Simulation summary

Q: What does ωB97M-V//ωB97X-D3(BJ) give for the gas-phase dissociation SnH2(NH2)2⁻ → SnH2(NH2) + NH2⁻ (remark: not checked against measurements; the ion is at best metastable)?
A: The dissociation energy D_0 is 2.21 eV.

Q: What does ωB97M-V//ωB97X-D3(BJ) give for the gas-phase dissociation InMe(dmae)⁺ → InMe⁺ + dmae (dmae: 2-dimethylaminoethoxo) (remark: not checked against measurements)?
A: The dissociation energy D_0 is 4.33 eV.

Q: What does ωB97M-V//ωB97X-D3(BJ) give for the gas-phase dissociation TiF(NMe2)⁻ → Ti(NMe2) + F⁻ (remark: not checked against measurements; a ground state's spin is unsure)?
A: The dissociation energy D_0 is 3.81 eV.

Task: estimate the ωB97M-V//ωB97X-D3(BJ) result for the gas-phase dissociation Zn(OtBu)2⁺ → Zn(OtBu)⁺ + OtBu (remark: not checked against measurements).
Answer: dissociation energy D_0 2.80 eV